First-principles data

clean (100) surface of germanium with p(2×2) ordering of buckled dimers, surface Ge atom (bonded to 3 Ge, and to Ti of the adsorbate; 0.4 Å below the adsorbate-free surface's top heavy atom) beside intact adsorbed TiCl4, coverage 0.78 per nm² | r²SCAN+rVV10 | length of the shortest germanium–germanium bond: 2.45 Å | longest Ge-Ge bond distance: 2.49 Å | germanium–titanium bond distance to the adsorbate: 2.60 Å